Simulation summary

We ran r2SCAN with a full core hole on the O atom (of those within 4 Å) whose 1s level changes most at an O vacancy (charge +2) in amorphous In-Zn oxide (In:Zn = 1:2) (remark: such values missed their lab check; a learned potential made the glass; some sites aren't minima in HSE06; some sites include a lasting rearrangement of the glass) and found that its average shift in the center of gravity of the O K-edge absorption spectrum relative to the same atom without the defect (31 sites) is -0.16 eV, its shift in the center of gravity of the O K-edge absorption spectrum relative to the same atom in the defect-free structure, lowest value among 31 sites is -0.67 eV, its maximum signed shift among 31 sites of the O K-edge NEXAFS centroid from that of the same atom in the defect-free cell is 0.17 eV, its site-to-site variation in the centroid shift of the oxygen K-edge absorption spectrum (1σ, 31 sites) is 0.21 eV, its O K-edge absorption centroid shift relative to the same atom without the defect, averaged over the 3 sites coordinated by 2 In and 1 Zn is 0.02 eV and its O K-edge absorption centroid shift relative to the same atom without the defect, averaged over the 8 sites coordinated by 2 In and 2 Zn is -0.15 eV.